First-principles data

formula & symmetry & system & functional & remark & result \\
\hline
K2Te5 & C2/m & - & HSE06 hybrid DFT & - & computed largest spacing between adjacent energy levels near the Fermi level 0.849 eV; computed gap between the highest occupied and lowest unoccupied levels 0.849 eV \\
PdAuIn2 & P-3m1 & (10-10)-oriented surface, 14.5 Å film & r2SCAN meta-GGA & - & surface energy per unit area 0.8 J/m^2 \\
Sc4HfTiO10 & Cm & Sc-site Hg (site 1 of 4), 1/12 substitution & r2SCAN+D3(BJ)-ATM & - & ΔE_sub 11.0 eV \\
Zr4AsN2S & P-6m2 & - & PET-OMat-S (machine-learned potential) & without LO-TO splitting & highest Γ-point phonon frequency 479 cm^-1 \\
Ta5Mo & P4/mmm & - & PET-OMat-S (machine-learned potential) & - & Hill-averaged shear modulus GH 42.34 GPa; isotropic Young's modulus in the Voigt–Reuss–Hill (VRH) scheme 118.5 GPa; C11 263.5 GPa; C12 168.1 GPa; C13 162.1 GPa; C33 255.2 GPa \\
2H-barium nickelate & P6_3/mmc & As_Ni defect, 1 in 6 & WC & doubtful: it includes the strain energy of another functional's geometry & ΔE_sub -0.5 eV \\
Sr3Pd2Sn3 & C2/m & (010)-oriented surface, 7.0 Å film & DFT (PBEsol) & - & surface energy per unit area 1.0 J/m^2 \\
TlSbO4 & Cmmm & (100)-oriented surface, 10.3 Å film & WC & - & work function Φ 7.0 eV \\
rhombohedral bismuth(III) telluride & - & Se_Bi defect, 1 in 14 & r2SCAN+rVV10 & - & ΔE_sub 1.8 eV \\
Zr3Ge & P1 & neutral V_Zr defect (4-fold site), 32-atom cell & r2SCAN meta-GGA & - & density of states within about 0.4 eV of the Fermi energy 0.950 states/eV per atom \\
In4GaAlN6 & P3 & neutral V_N defect (next to 1 Al and 3 In), 36-atom cell & TASK & - & computed largest spacing between adjacent energy levels near the Fermi level 2.154 eV; computed gap between the highest occupied and lowest unoccupied levels 0.000 eV \\
Zr2CuTe4 & Fd-3m & neutral Zr_Cu defect, 28-atom cell & HSE06 hybrid DFT & - & density of states within about 0.4 eV of the Fermi energy 0.486 states/eV per atom \\
BaAu2GaGe & P4/nmm & (100)-oriented surface, 9.2 Å film & vdW-DF3-opt2 & - & work function Φ 3.9 eV \\
Sc4TaN5 & Immm & - & r2SCAN meta-GGA & - & E_form -2.1 eV/atom \\
NiAlS2 & I-42d & (110)-oriented surface, 5.5 Å film & mBEEF & doubtful: it includes the strain energy of another functional's geometry & surface energy per unit area 0.3 J/m^2 \\
Sc4PtCu2Al & R-3m & (11-20)-oriented surface, 6.9 Å film & HSE06 hybrid DFT & doubtful: it includes the strain energy of another functional's geometry & surface energy per unit area 1.4 J/m^2 \\
Cu2CdSnS3Se & Cm & Bi substituting for Sn, 1 in 4 & r2SCAN+D3(BJ) & doubtful: the moment doesn't fit the electron count, so bands are partly filled on this k-mesh & net magnetic moment of the simulation cell (spin only) 0.773 μ_B; maximum spin magnetic moment on a single atom 0.088 μ_B \\
ordered Hf0.5Zr0.5N & Pmmn & - & DFT (PBEsol) & - & E_form -2.0 eV/atom \\
Y7Pt2Se2 & Imm2 & (010)-oriented surface, 22.6 Å film & DFT (PBEsol) & - & density of states within about 0.2 eV of the Fermi energy 0.938 states/eV per atom \\
α-arsenic tritelluride & - & Cd_As defect (6-fold site), 1 in 12 & optB88-vdW & doubtful: it includes the strain energy of another functional's geometry & ΔE_sub -0.3 eV \\
Cs2K4IBr5 & Cmmm & - & DFT (PBEsol) & - & one-third of the trace of the high-frequency dielectric tensor 2.654; orientationally averaged refractive index in the long-wavelength limit 1.629 \\
Nb5As4 & I4/m & Ta_Nb defect (12-fold site), 1 in 15 & MACE-MPA-0 (machine-learned potential) & - & ΔE_sub 0.1 eV \\
In6P5As & C2 & neutral V_In defect (site 1 of 3), 36-atom cell, from the pure elements & HSE06 hybrid DFT & doubtful: it includes the strain energy of another functional's geometry & defect formation energy 5.5 eV \\
YbCuSb & P6_3/mmc & - & r2SCAN meta-GGA & - & lattice constant a 4.425 Å; lattice constant c 7.894 Å \\